Calculated properties

formula & space group & case & method & remark & result \\
\hline
rhombohedral AlGa$_2$BSb$_4$ & R3m & - & PET-OMat-S (machine-learned potential) & without LO-TO splitting & highest zone-center phonon frequency 521 cm-1 \\
monoclinic Al$_3$GaIn$_2$N$_6$ & Cm & biaxially strained by -1.2% in the (001) plane & MACE-MPA-0 (machine-learned potential) & - & energy relative to the unstrained cell 3.269 meV/atom; mean in-plane stress, positive in tension -3.599 GPa \\
orthorhombic carbon dioxide & C222$_1$ & - & HSE06@PBE & - & calculated smallest direct gap 9.383 eV \\
tetragonal SnHfO$_4$ & P$\bar{4}$m2 & - & PET-OMat-S (machine-learned potential) & - & volume 11.7 Å³/atom \\